{"formula": "rhombohedral NbNiF₆", "sg": "R3̄, rhombohedral", "xc": "GGA-PBE", "ΔH_f [eV per atom]": -2.5}
{"formula": "monoclinic Pb₃Rb₂O₇", "sg": "P2/m, monoclinic", "xc": "r2SCAN+rVV10", "ΔH_f [eV per atom]": -1.2}
{"formula": "hexagonal Cu₂La₂Br", "sg": "P6̄m2, hexagonal", "case": "spin-unpolarized", "xc": "r²SCAN", "ΔH_f [eV per atom]": -0.8}
{"formula": "tetragonal AuCsClF₂", "sg": "I4/mmm, tetragonal", "xc": "r²SCAN", "ΔH_f [eV per atom]": -1.7}
{"formula": "orthorhombic PtLi₂O₂", "sg": "Immm, orthorhombic", "case": "spin-unpolarized", "xc": "r²SCAN", "ΔH_f [eV per atom]": -1.5}
{"formula": "tetragonal CoLaBN", "sg": "P4/nmm, tetragonal", "xc": "GGA-PBE", "ΔH_f [eV per atom]": -0.9}
{"formula": "cubic BeFe₂Si", "sg": "Fm3̄m, cubic", "case": "spin-unpolarized", "xc": "r²SCAN", "ΔH_f [eV per atom]": -0.1}
{"formula": "tetragonal PtTa", "sg": "P4/mmm, tetragonal", "xc": "GGA-PBE", "ΔH_f [eV per atom]": -0.6}
{"formula": "cubic AlNi₂Mg₃", "sg": "Fd3̄m, cubic", "xc": "r²SCAN", "ΔH_f [eV per atom]": -0.3}
{"formula": "cubic OsGe", "sg": "P2₁3, cubic", "case": "spin-unpolarized", "xc": "r²SCAN", "ΔH_f [eV per atom]": 0.1}
{"formula": "tetragonal Sn₂NiLi₂", "sg": "I4₁/amd, tetragonal", "xc": "r²SCAN", "ΔH_f [eV per atom]": -0.3}
{"formula": "triclinic InTl₄Te₃", "sg": "P1, triclinic", "xc": "GGA-PBEsol", "ΔH_f [eV per atom]": -0.3}
{"formula": "orthorhombic AgNO₃", "sg": "Pnma, orthorhombic", "xc": "r²SCAN", "ΔH_f [eV per atom]": -0.3, "measured": "AgNO3 (Pbca): formation enthalpy = -29.4 kcal/mol (291 K)"}
{"formula": "T′-CuLa₂O₄", "xc": "GGA-PBE", "ΔH_f [eV per atom]": -2.6}
{"formula": "cubic InRh₂Li", "sg": "Fm3̄m, cubic", "xc": "r²SCAN", "ΔH_f [eV per atom]": -0.3}
{"formula": "rhombohedral V₂Co₃O₁₀", "sg": "R3̄m, rhombohedral", "xc": "r²SCAN", "ΔH_f [eV per atom]": -1.7}
{"formula": "cubic TlSb", "sg": "Pm3̄m, cubic", "xc": "LDA", "ΔH_f [eV per atom]": 0.1}
{"formula": "hexagonal VMnMgTe₃", "sg": "P6̄m2, hexagonal", "xc": "r2SCAN+rVV10", "ΔH_f [eV per atom]": -0.7}
{"formula": "tetragonal PtIrFe₂", "sg": "P4/mmm, tetragonal", "xc": "GGA-PBE", "ΔH_f [eV per atom]": -0.2}
{"formula": "tetragonal MnNaF₃", "sg": "I4/mcm, tetragonal", "xc": "r2SCAN+U", "ΔH_f [eV per atom]": -2.9}
{"formula": "orthorhombic AlRhTh", "sg": "Pnma, orthorhombic", "xc": "r²SCAN", "ΔH_f [eV per atom]": -0.9}
{"formula": "hexagonal Bi₂Sn₃Pt₄", "sg": "P6₃/mmc, hexagonal", "xc": "r²SCAN", "ΔH_f [eV per atom]": -0.4}
{"formula": "AgI", "sg": "F-43m", "xc": "r²SCAN", "ΔH_f [eV per atom]": -0.3, "measured": "formation enthalpy = -14.91 kcal/mol (zinc blende (γ))"}
{"formula": "tetragonal Mn₂BiSrO₆", "sg": "I4mm, tetragonal", "xc": "r²SCAN", "ΔH_f [eV per atom]": -2.1}
{"formula": "rhombohedral GeTe", "sg": "R3̄m, rhombohedral", "xc": "HSEsol", "ΔH_f [eV per atom]": -0.1, "measured": "GeTe (R3m): formation enthalpy = -33.4 kJ/mol (298 K)"}
{"formula": "tetragonal Rh₂Fe₆N", "sg": "P4mm, tetragonal", "xc": "r²SCAN", "ΔH_f [eV per atom]": -0.1}
{"formula": "tetragonal AgBrF₅", "sg": "P4/m, tetragonal", "xc": "r2SCAN+rVV10", "ΔH_f [eV per atom]": -1.1}
{"formula": "Li2ThF6", "sg": "P321", "xc": "r2SCAN+rVV10", "ΔH_f [eV per atom]": -3.9}
{"formula": "AlTiO3", "sg": "R32", "xc": "r²SCAN", "ΔH_f [eV per atom]": -3.2}
{"formula": "rhombohedral LiSbO₃", "sg": "R3̄, rhombohedral", "xc": "HSE", "ΔH_f [eV per atom]": -1.7}
{"formula": "monoclinic La₃SbO₃", "sg": "C2/m, monoclinic", "xc": "r2SCAN+rVV10", "ΔH_f [eV per atom]": -3.1}
{"formula": "Ca6Zr5TiF36", "sg": "C2/m", "xc": "PBE0", "ΔH_f [eV per atom]": -4.0}